* Mg2In5Bi4 (P2/m, monoclinic): r2SCAN+rVV10 colour CIELAB (L*) 89, colour CIELAB (a*) 0.00, colour CIELAB (b*) 0.00, colour CIELAB (C*) 0.00
* CaZrO3 (Cmcm, orthorhombic): r2SCAN with spin–orbit coupling valence spin splitting 0.00 meV, valence spin splitting coefficient α 0.00 eV Å, conduction spin splitting 0.00 meV, conduction spin splitting coefficient α 0.00 eV Å
* C11H13NO (P2_1, monoclinic): r2SCAN with spin–orbit coupling valence spin splitting 0.00 meV, conduction spin splitting 0.00 meV
* Rb2B10O14(OH)4·H2O (P-1, triclinic): r2SCAN nearest neighbours (H–O) 0.97 Å, nearest neighbours (B–O) 1.34 Å, nearest neighbours (Rb–O) 2.76 Å